Task: estimate the DFT (r2SCAN) result for the (11-21) surface of Zr6CuBi2 [P-62m].
Answer: surface energy 1.5 J/m2

Task: estimate the r²SCAN+U result for the Cr8 O48 Sc1 Te8 Y7 (0001) surface [P-1, No. 2].
Answer: surface energy 1.5 J/m2

Q: What does DFT (r2SCAN) give for the ordered ZnTe0.25S0.75 (110) surface [P-43m, No. 215]?
A: The surface energy is 0.4 J/m2.

Q: What does DFT (r2SCAN) give for the Pt3 Sc2 Si5 (041) surface [Cmc2_1, No. 36]?
A: The surface energy is 1.3 J/m2.

Task: estimate the DFT (r2SCAN) result for the Ca1 Ge1 O5 Ti1 (100) surface [C2/c, No. 15].
Answer: surface energy 0.8 J/m2

Q: What does DFT (r2SCAN) give for the Al3 Si1 Sr1 (110) surface [I4mm, No. 107]?
A: The surface energy is 0.8 J/m2.

Task: estimate the DFT (r2SCAN) result for the (100) surface of K3BiO3 [I-43m].
Answer: surface energy 0.2 J/m2

Q: What does DFT (r2SCAN) give for the Al1 Zn2 Zr2 (041) surface [Cmmm, No. 65]?
A: The surface energy is 1.6 J/m2.